Calculated properties

formula & symmetry & case & theory & remark & vacuum work function [eV] \\
\hline
NiAl$_2$ (100) surface & I4/mmm & 4.0 Å film & DFT-PBEsol & - & 4.44 \\
NiGe$_4$ (101) surface & P4/nbm & 7.6 Å film & DFT (LDA) & - & 4.61 \\
NbGe (001) surface & P2$_1$3 & 15.3 Å film & DFT-PBEsol & - & 4.16 \\
HfPd6Zn5 & Cmmm & (010) surface, 6.0 Å film & rev-vdW-DF2 & - & 4.58 \\
Rh3NiB2 & C2/m & (100) surface, 5.5 Å film & DFT-HSE06 & - & 4.67 \\
CrMoAs$_2$ (010) surface & Pmc2$_1$ & 18.7 Å film & HSEsol & - & 3.23 \\
Ti$_2$ZrMoC$_4$ (11$\bar{2}$0) surface & R3m & 4.7 Å film & DFT-PBEsol & - & 3.95 \\
Sr$_2$Ag$_2$Ge & - & (010)-oriented film, about 12 Å thick (on the ordered crystal's own axes) & DFT-HSE06 & - & 2.99 \\
Hf$_2$NiP (010) surface & P2$_1$/m & 3.6 Å film & DFT-PBEsol & - & 3.75 \\
LaPt$_4$CuGa$_2$ (11$\bar{2}$0) surface & R$\bar{3}$m & 8.5 Å film & r2SCAN+SOC & - & 4.47 \\
Zn3Al & P4/mmm & (110) surface, 11.8 Å film & DFT (LDA) & - & 4.69 \\
Ti$_2$Ru$_3$Ni$_2$Al$_3$ (110) surface & P4mm & 8.5 Å film & r2SCAN+rVV10 & - & 4.75 \\
LaAl2C2 & P-3m1 & (10-11) surface, 5.5 Å film & vdW-DF3-opt1 & - & 2.54 \\
GaSF & P3m1 & nanosheet, 4 layers & rVV10 & doubtful & 3.39 \\
Rh2CoAl & - & (11-20) film, about 8 Å thick, with Ga for the outermost Al & DFT-PBEsol & - & 4.57 \\
Ti$_4$Co$_3$ (0001) surface & P6$_3$/m & 6.3 Å film & DFT-r2SCAN & - & 4.09 \\